DFT results

When GaAlN2 in P-4m2 is calculated with HSE06 hybrid DFT, the net spin moment is 0.00 μB/atom.
We ran DFT (PBEsol) on Zr3InN in Pm-3m and found that its net spin moment is 0.00 μB/atom.
We ran r2SCAN meta-GGA on GeNbTe in Immm and found that its net spin moment is 0.00 μB/atom.
When Rh4As in Cmmm is calculated with r2SCAN meta-GGA (remark: the magnetic order is undecided), the net spin moment is 0.22 μB/atom.
When K2MgRuH6 in Fm-3m is calculated with rev-vdW-DF2, the net spin moment is 0.00 μB/atom.
When LaScN2 in R-3m is calculated with r2SCAN meta-GGA, the net spin moment is 0.00 μB/atom.
We ran r2SCAN meta-GGA on RbBrClF in P4mm and found that its net spin moment is 0.00 μB/atom.
We ran r2SCAN meta-GGA on Wadsley–Roth Nb9O21(PO4) in I-4 and found that its net spin moment is 0.00 μB/atom.
When SrHg3 in P6_3/mmc is calculated with r2SCAN meta-GGA, the net spin moment is 0.00 μB/atom.
When CsLi(N3)(OH) in Pnma is calculated with r2SCAN meta-GGA, the net spin moment is 0.00 μB/atom.
We ran r2SCAN meta-GGA on ZnSnF6 in R-3 and found that its net spin moment is 0.00 μB/atom.
We ran r2SCAN meta-GGA on PbHgF6 in R-3 and found that its net spin moment is 0.00 μB/atom.
When Na2TiO3 in C2/m is calculated with r2SCAN meta-GGA, the net spin moment is 0.00 μB/atom.
We ran r2SCAN+rVV10 on CsCl-type AgCl and found that its net spin moment is 0.00 μB/atom.
When rock salt LaSb is calculated with DFT (PBEsol), the net spin moment is 0.00 μB/atom.
When IBr in Cmcm is calculated with r2SCAN+rVV10, the net spin moment is 0.00 μB/atom.
We ran r2SCAN meta-GGA on Li2CoRhS4 in P-3m1 and found that its net spin moment is 0.00 μB/atom.
When Rb2TeSe2 in Cmc21 is calculated with r2SCAN+rVV10, the net spin moment is 0.00 μB/atom.
We ran HSE06 hybrid DFT on SrCaSn in Pnma and found that its net spin moment is 0.00 μB/atom.
We ran r2SCAN meta-GGA on cubic antiperovskite Ca3AuN and found that its net spin moment is 0.00 μB/atom.
We ran r2SCAN+rVV10 on CsRe2P2 in I4/mmm (remark: the magnetic order is undecided) and found that its net spin moment is 0.11 μB/atom.
We ran r2SCAN meta-GGA on Ba2La2ZnW2O12 in R-3 and found that its net spin moment is 0.00 μB/atom.
We ran r2SCAN meta-GGA on Na2PtH2 in Immm and found that its net spin moment is 0.00 μB/atom.
We ran r2SCAN+rVV10 on ThP2Se6 in P4_2/m and found that its net spin moment is 0.00 μB/atom.